First-principles data

CoNbP (10-10) (space group P-62m, #189), t_film = 20.8 Å / HSE06 / work function 3.71 eV
Sc2GaAl2N5 (space group R-3m), C substituting for N (next to 3 Ga and 3 Sc), 20% C / r2SCAN+D3(BJ) / theoretical gap between filled and empty levels 0.000 eV
TiZrN2 (space group P-3m1, #164), Zr_Ti^× (site 2 of 2), 48-atom simulation cell, with respect to the elemental phases / HSE06 (remark: doubtful: it includes the strain energy of another functional's geometry) / formation energy -0.18 eV
SnTi3 (space group Pm-3m, #221), Ca_Sn, substitution level 1/8 / HSE06 / density of states within about 0.4 eV of the Fermi level 0.858 states/eV per atom
B3As2Sb (space group I-4m2, #119) / PBEsol / theoretical widest gap near the Fermi level 0.737 eV / theoretical gap between filled and empty levels 0.737 eV
YTaN2 (space group R-3m), (10-10) surface, 4.6 Å film / r2SCAN+SOC (remark: doubtful: it includes the strain energy of another functional's geometry) / surface energy 2.16 J/m²
Al2In2NAs3 (space group Amm2, #38), As_N^×, 32-atom simulation cell, with respect to the elemental phases / PET-MAD-S 1.6 (machine-learned potential) / formation energy -0.82 eV
Sn3Cu10 (space group P6_3/m, #176), Pb_Sn, substitution level 1/6 / r2SCAN / density of states within about 0.4 eV of the Fermi level 0.221 states/eV per atom